Calculated properties

## single C adatom on clean NiAl(110)
r²SCAN+rVV10 results
distance to the nearest Ni atom (at the easiest hop's saddle): 1.72 Å
height above the clean surface's outermost atom (at the easiest hop's saddle): 0.86 Å
Bader charge (at the easiest hop's saddle): -1.55 e
magnitude of its Hirshfeld spin moment (at the easiest hop's saddle): 0.00 μB

## a single V adatom on Ni(100)
RPBE results
remark: functionals disagree on its spin
distance to the nearest Ni atom (at its lowest site): 2.27 Å
height above the clean surface's outermost atom (at its lowest site): 1.43 Å
Bader charge (at its lowest site): 0.78 e
magnitude of its Hirshfeld spin moment (at its lowest site): 1.49 μB